Calculated properties

According to r2SCAN meta-GGA, the (103) surface plane of tetragonal ZnNi3Ce2Si4 (#115) has a surface energy of 1.35 J/m².
At the r2SCAN+rVV10 level, the (130) surface plane of orthorhombic ZnLuKTe3 (#63) shows a surface energy of 0.41 J/m².
At the r2SCAN meta-GGA level, the (111) surface of CaHo2ZrN4 (Fmm2) shows a surface energy of 1.48 J/m².
According to r2SCAN meta-GGA, the (101) surface plane of tetragonal IrMn8 (#139) has a surface energy of 1.96 J/m².